compound; symmetry; method; B0 [GPa]
ScAl2F9; P-3m1; r²SCAN; 121